Within r²SCAN+rVV10, (cyclopentadienyl)trimethoxohafnium adsorbed on a full inhibitor layer of (dimethylamino)trimethylsilane (bound by SiMe3(NMe2) + H* → SiC3H9* + C2H7N; 2.8 per nm²) on a-SiO₂ (4.1 OH/nm²) (surface cell area 1.45 nm²) (remark: not checked against measurements; one patch of a glass that a learned potential made; the slab has a lower form) is found to have a molecular E_ads, negative for exothermic adsorption of -0.74 eV.

Within LAK on r²SCAN geometries, an O atom (bonded to 2 In and 1 Ga; 3.11 Å from the defect) at interstitial H (charge -1; as a hydroxyl; nearest metals In at 2.5 Å, In at 2.7 Å, Zn at 2.7 Å, In at 2.7 Å and In at 2.9 Å) in low-density a-InGaZnO₄ model with ρ = 5.53 g·cm⁻³ (remark: such values missed their lab check; a learned potential made the glass; metals trap two of the electrons, and in HSE06 such forms are almost never as stable as charge +1; includes a lasting rearrangement of the glass) is found to have a nuclear quadrupole coupling constant C_Q of ¹⁷O of 4.84 MHz.